Relaxed structures from a DFT study of the aqueous cleavage of the Si-Sb bond of SiF3-SbH2 (a cluster model of antimony-doped silicon) by water; 3 further explicit waters

They can include metastable forms and fragments. Learned potentials proposed many of the starting structures.

The reactants' complex (3 F, 10 H, 4 O, 1 Sb and 1 Si atoms, singlet), relaxed in B3LYP-D4 in a continuum of water:
19
pbc="F F F"
F -0.116 0.644 -1.59
Si 1.44 0.95 -1.304
F 1.93 1.385 -2.792
F 1.493 2.369 -0.544
Sb 2.892 -1.029 -0.539
O -2.875 -0.889 -0.23
O -2.093 1.403 1.066
O -0.571 -2.175 0.567
O 0.404 0.336 1.089
H 4.204 -0.401 -1.455
H 3.366 -0.13 0.841
H -2.095 -1.445 0.018
H -3.643 -1.341 0.152
H -2.169 2.151 0.454
H -2.475 0.631 0.578
H -0.121 -1.333 0.818
H -0.03 -2.535 -0.153
H 0.92 0.592 1.868
H -0.461 0.818 1.156

The products' complex (3 F, 10 H, 4 O, 1 Sb and 1 Si atoms, singlet), relaxed in B3LYP-D4 in a continuum of water:
19
pbc="F F F"
F -1.998 -1.121 -1.345
Si -0.818 0.006 -1.773
F -1.53 0.18 -3.24
F 0.336 1.172 -2.224
Sb 1.865 1.478 1.525
O 0.146 -2.138 1.043
O -1.372 -0.295 1.769
O 0.362 -1.158 -1.519
O -1.314 0.96 -0.464
H 2.347 0.528 0.179
H 3.378 2.296 1.548
H -0.284 -3.008 1.05
H -0.916 0.252 2.436
H 1.188 2.678 0.496
H -1.409 0.262 0.9
H 0.28 -1.908 0.087
H 1.267 -0.839 -1.659
H -0.793 1.772 -0.351
H -0.734 -1.119 1.543

An intermediate (3 F, 10 H, 4 O, 1 Sb and 1 Si atoms, singlet), relaxed in B3LYP-D4 in a continuum of water:
19
pbc="F F F"
F 3.213 -1.009 -1.339
Si 1.938 -0.585 -0.385
F 0.882 -0.899 -1.729
F 3.02 -0.262 0.908
Sb 0.724 -2.403 1.025
O -1.733 0.732 1.876
O -1.025 1.62 -0.434
O -1.687 -0.157 -2.149
O 1.504 1.053 -0.483
H -0.839 -1.928 0.497
H 0.614 -1.382 2.404
H -1.173 -0.049 2.036
H -1.53 1.341 2.605
H -1.325 1.304 0.494
H -0.017 1.466 -0.467
H -2.324 -0.808 -1.813
H -1.408 0.948 -1.115
H -0.809 -0.595 -2.086
H 1.974 1.613 0.155

An intermediate (3 F, 10 H, 4 O, 1 Sb and 1 Si atoms, singlet), relaxed in B3LYP-D4 in a continuum of water:
19
pbc="F F F"
F 1.604 -2.481 -0.206
Si 0.712 -1.196 -0.709
F 1.868 -0.136 -0.002
F -0.498 -2.235 -1.286
Sb 1.122 -0.168 -3.055
O -0.408 -0.66 0.503
O 1.782 2.541 0.612
O -0.171 1.312 2.033
O -2.834 -1.444 0.743
H 1.131 1.436 -2.445
H -0.555 -0.08 -3.41
H -1.371 -1.009 0.554
H -0.263 0.148 1.161
H 1.938 1.668 0.2
H 1.455 3.103 -0.107
H 0.189 1.074 2.902
H 0.516 1.89 1.607
H -3.326 -1.383 -0.092
H -2.892 -2.379 0.998

The products' complex (3 F, 10 H, 4 O, 1 Sb and 1 Si atoms, singlet), relaxed in B3LYP-D4 in a continuum of water:
19
pbc="F F F"
F 3.09 0.305 0.325
Si 2.321 -1.085 0.365
F 2.173 -1.579 -1.139
F 3.321 -2.123 1.04
Sb 0.23 1.283 -2.721
O -2.281 1.053 0.494
O -0.102 1.05 2.087
O 0.931 -1.025 1.116
O -1.535 -1.497 -0.3
H 0.558 1.089 -1.049
H -1.308 1.972 -2.374
H -2.076 1.611 -0.275
H -0.682 -1.476 0.179
H -0.375 0.941 3.011
H -0.944 1.139 1.56
H 0.529 -0.167 1.554
H -1.287 -1.334 -1.225
H -0.452 -0.293 -2.82
H -2.112 0.134 0.172

An intermediate (3 F, 10 H, 4 O, 1 Sb and 1 Si atoms, singlet), relaxed in B3LYP-D4 in a continuum of water:
19
pbc="F F F"
F -2.685 0.83 -2.494
Si -1.305 0.706 -1.709
F -1.13 2.102 -0.969
F -0.178 0.618 -2.824
Sb 0.936 -3.027 -0.705
O -1.324 -0.525 -0.703
O -1.576 -0.044 2.022
O 1.614 0.671 -0.167
O 0.549 1.282 2.03
H 1.431 -2.81 -2.348
H 2.315 -2.124 -0.167
H -2.361 0.496 2.209
H -0.595 -1.283 -0.716
H -1.64 -0.288 1.07
H -0.357 0.741 2.076
H 2.544 0.942 -0.241
H 1.619 -0.307 -0.27
H 1.029 1.026 1.134
H 1.114 0.993 2.769
